Simulation summary

MgPdGa4 in Cmcm | r²SCAN | unscreened plasma energy of free electrons 5.71 eV | least unscreened plasma energy over polarisations 4.87 eV | lowest plasmon 14.14 eV | plasmonic quality −ε1/ε2 at 633 nm 0.39 | sunlight absorbed by an opaque piece 26 % | daylight through a 10 nm film 12 %
PdCu3Ga3 in P63/m | r²SCAN | unscreened plasma energy of free electrons 6.47 eV | least unscreened plasma energy over polarisations 5.80 eV | lowest plasmon 15.35 eV | plasmonic quality −ε1/ε2 at 633 nm 0.15 | sunlight absorbed by an opaque piece 32 % | daylight through a 10 nm film 22 %
Y3Sc7Ni4 in C2/m | r²SCAN | unscreened plasma energy of free electrons 2.07 eV | least unscreened plasma energy over polarisations 1.40 eV | lowest plasmon 12.66 eV | plasmonic quality −ε1/ε2 at 633 nm 0.06 | sunlight absorbed by an opaque piece 45 % | daylight through a 10 nm film 29 %
LaAl4 in I4/mmm | r²SCAN | unscreened plasma energy of free electrons 5.05 eV | least unscreened plasma energy over polarisations 4.85 eV | lowest plasmon 13.38 eV | plasmonic quality −ε1/ε2 at 633 nm 0.12 | sunlight absorbed by an opaque piece 35 % | daylight through a 10 nm film 18 %
Sr2Cu3AuAl4 in P-4m2 | r²SCAN | unscreened plasma energy of free electrons 5.25 eV | least unscreened plasma energy over polarisations 4.04 eV | lowest plasmon 12.52 eV | plasmonic quality −ε1/ε2 at 633 nm 1.0 | sunlight absorbed by an opaque piece 28 % | daylight through a 10 nm film 35 %
Cr2IrB2 in Immm | r²SCAN | unscreened plasma energy of free electrons 3.76 eV | least unscreened plasma energy over polarisations 2.65 eV | lowest plasmon 23.84 eV | sunlight absorbed by an opaque piece 43 % | daylight through a 10 nm film 17 % | width of hyperbolic range 0.00 eV
Ca2Pd4GeP3 in P-4m2 | r²SCAN | unscreened plasma energy of free electrons 4.43 eV | least unscreened plasma energy over polarisations 4.20 eV | lowest plasmon 16.65 eV | plasmonic quality −ε1/ε2 at 633 nm 0.75 | sunlight absorbed by an opaque piece 39 % | daylight through a 10 nm film 44 %
Ni5AuZn6 in Cmmm | r²SCAN | unscreened plasma energy of free electrons 6.53 eV | least unscreened plasma energy over polarisations 5.56 eV | lowest plasmon 10.99 eV | plasmonic quality −ε1/ε2 at 633 nm 0.50 | sunlight absorbed by an opaque piece 37 % | daylight through a 10 nm film 34 %